Simulation summary

Crystal  Space group  Case  Functional  Remark  Result
ScHfN(11-20) surface  P3m1  4.8 Å thin film  HSE06  -  density of states within about 0.2 eV of the Fermi level 0.616 states/eV per atom
Ti2NiAl  I4/mmm  (100) surface, 4.1 Å film  LDA  -  density of states within about 0.2 eV of the Fermi level 1.080 states/eV per atom
MgYAl4  Immm  -  LDA  -  density of states within about 0.2 eV of the Fermi level 0.360 states/eV per atom
half-Heusler MnRhSb(110) surface  -  6.4 Å thin film  HSE06  -  density of states within about 0.2 eV of the Fermi level 0.380 states/eV per atom; largest spin moment on one atom 4.488 μB
YSc4Pd5(101) surface  P4/mmm  13.0 Å thin film  HSE06  -  density of states within about 0.2 eV of the Fermi level 0.454 states/eV per atom
Ti2CuH2  I4/mmm  (100) surface, 9.3 Å film  PBEsol  -  density of states within about 0.2 eV of the Fermi level 0.693 states/eV per atom
CrRu3  P63/mmc  -  PBEsol  -  density of states within about 0.2 eV of the Fermi level 1.049 states/eV per atom
Ag4ZnIn2(100) surface  C2/m  11.9 Å thin film  PBEsol  doubtful  density of states within about 0.2 eV of the Fermi level 0.397 states/eV per atom
IrCoGe2  Fm-3m  (110) surface, 4.2 Å film  LDA  -  density of states within about 0.2 eV of the Fermi level 0.802 states/eV per atom; largest spin moment on one atom 0.001 μB
Ti2TaMo3  -  film, in (110) orientation,, ~9 Å thick, outermost Ti replaced by W  PBEsol  -  density of states within about 0.2 eV of the Fermi level 0.865 states/eV per atom
AgSnBi  I4mm  (100) surface, 8.4 Å film  HISS  doubtful  density of states within about 0.2 eV of the Fermi level 0.375 states/eV per atom
Sc2Hf2Zr(10-11) surface  R-3m  8.2 Å thin film  r2SCAN  -  density of states within about 0.2 eV of the Fermi level 1.385 states/eV per atom